Calculated properties

## monoclinic HfO2 (space group P21/c), Ca on Hf's site next to N on O's site, charge +2, spin 1/2, on the O site with 3 Hf at a mean 2.08 Å, about C1 symmetry, nucleus: O with 1 N at 1.35 Å, 2 Hf at 2.17 to 2.55 Å and 1 Ca at 2.26 Å, 1.35 Å from the atom with the most spin
HSE results
smallest-magnitude principal value of the ¹⁷O hyperfine tensor: 11.8 MHz
¹⁷O A-tensor eigenvalue of intermediate magnitude: 14.2 MHz
principal component of A(¹⁷O) with the largest absolute value: -74.1 MHz
core correction A_1c to the ¹⁷O Fermi-contact hyperfine coupling: 22.0 MHz